Computed values

Calculations on cubic Cs2NaTlF6 (space group Fm-3m) with SevenNet-0 (machine-learned potential) yield a frequency of the lowest Γ-point optical mode (negative values denote imaginary frequencies) of 64.35 cm^-1.
Calculations on RuCu8 (space group I4/mmm) (at 3 GPa) with DFT-r2SCAN yield a frequency of the lowest Γ-point optical mode (negative values denote imaginary frequencies) of 145.7 cm^-1.
With PET-MAD-S 1.6 (machine-learned potential), we obtain for BeZn5Se6 (space group P3m1) a frequency of the lowest Γ-point optical mode (negative values denote imaginary frequencies) of 34.93 cm^-1.
Calculations on rhombohedral Sn7STe6 (space group R-3m) with DFT-r2SCAN yield a frequency of the lowest Γ-point optical mode (negative values denote imaginary frequencies) of -66.74 cm^-1.
With DFT-PBEsol, we obtain for monoclinic Ag2HgGeSSe3 (space group Cm) a frequency of the lowest Γ-point optical mode (negative values denote imaginary frequencies) of 20.33 cm^-1.
Calculations on rhombohedral Ga2Al5As2Sb5 (space group R3m) with Hartree-Fock yield a frequency of the lowest Γ-point optical mode (negative values denote imaginary frequencies) of 36.80 cm^-1.
Calculations on MnCo2Pt (space group P4/mmm) with DFT-HSE06 yield a frequency of the lowest Γ-point optical mode (negative values denote imaginary frequencies) of 148.5 cm^-1.
With DFT-PBEsol, we obtain for orthorhombic Sb2Se5 (space group Fdd2) a frequency of the lowest Γ-point optical mode (negative values denote imaginary frequencies) of 10.34 cm^-1, a direction-averaged optical dielectric constant of 7.184 and a polarization-averaged long-wavelength refractive index of 2.680.
With PET-OMAD-S (machine-learned potential), we obtain for trigonal TaV2N3 (space group P31m) a frequency of the lowest Γ-point optical mode (negative values denote imaginary frequencies) of 69.37 cm^-1.
Calculations on orthorhombic BaMgS2 (space group Cmcm) with PET-OMat-S (machine-learned potential) yield a frequency of the lowest Γ-point optical mode (negative values denote imaginary frequencies) of -41.61 cm^-1.
Calculations on orthorhombic InAl3AsSb3 (space group Amm2) with PET-MAD-S 1.6 (machine-learned potential) yield a frequency of the lowest Γ-point optical mode (negative values denote imaginary frequencies) of 42.55 cm^-1, a κ_l,avg (300 K) of 18.49 W/mK and an orientation-averaged phonon thermal conductivity at 300 K for isotopically pure material of 18.70 W/mK.
With PET-OMat-S (machine-learned potential), we obtain for orthorhombic K2VBr3F (space group Immm) (in the unit cell of K2VCl3F) a frequency of the lowest Γ-point optical mode (negative values denote imaginary frequencies) of 42.53 cm^-1.
With MACE-MPA-0 (machine-learned potential), we obtain for trigonal LaCuS2 (space group P3m1) (shear strain of +0.75% between the [0001] and [1-100] directions) a frequency of the lowest Γ-point optical mode (negative values denote imaginary frequencies) of 54.67 cm^-1.
Calculations on cubic IrGaGe (space group F-43m) with DFT-r2SCAN yield a frequency of the lowest Γ-point optical mode (negative values denote imaginary frequencies) of 159.6 cm^-1.
With PBE0+SOC, we obtain for tetragonal MgIn2SnAs4 (space group I-42m) a frequency of the lowest Γ-point optical mode (negative values denote imaginary frequencies) of 62.69 cm^-1.
With DFT (LDA), we obtain for InAsO2 (space group R-3m) a frequency of the lowest Γ-point optical mode (negative values denote imaginary frequencies) of 101.5 cm^-1.